DFT results

Within rev-vdW-DF2//r²SCAN+rVV10, MoCl5 adsorbed on fluorinated α-Al2O3(0001), with 15.3 bridging F per nm² (coverage 0.73 per nm², intact) (remark: not checked against measurements) is found to have an adsorption energy (negative if bound) of -0.34 eV. Within HSE06 + one-dimensional multiphonon theory, Pt_Si in Si (μ_tot(q = +2) = 0 μB, μ_tot(q = +1) = 1 μB) (remark: such values missed their lab check badly, and real capture can be far faster) is found to have a direct multiphonon capture cross-section at 300 K (hole capture at charge +1) of 2.6e-16 cm², a direct multiphonon capture cross-section at 150 K (hole capture at charge +1) of 9e-17 cm², a direct multiphonon capture cross-section at 450 K (hole capture at charge +1) of 3.7e-16 cm², a direct multiphonon capture coefficient at 300 K (hole capture at charge +1) of 4e-09 cm³/s and an activation energy of the capture cross-section near 300 K (hole capture at charge +1) of 0.03 eV.